Vacancy-mediated migration of silicon in trigonal Nb2N [#162] (on Nb's site, paired with a vacancy of Nb) was studied in RPBE on r2SCAN geometries (remark: the same calculation in r2SCAN missed its lab check), where its activation energy of diffusion at a fixed vacancy concentration equals 2.18 eV. A Ga atom (bonded to 4 O; to 5 O without the defect; 2.75 Å from the defect) at interstitial H (charge -1; as H on metal; nearest metals In at 1.9 Å, In at 1.9 Å, Ga at 2.7 Å, Zn at 3.0 Å and Zn at 3.0 Å) in In-Ga-Zn oxide (amorphous, 3:1:1 metal atomic ratio) was studied in DFT-r2SCAN (remark: such values missed their lab check; a learned potential made the glass; usually not the lowest form at this charge; includes a lasting rearrangement of the glass), where its quadrupole coupling C_Q of ⁷¹Ga equals 22.0 MHz and its field-gradient asymmetry η equals 0.83.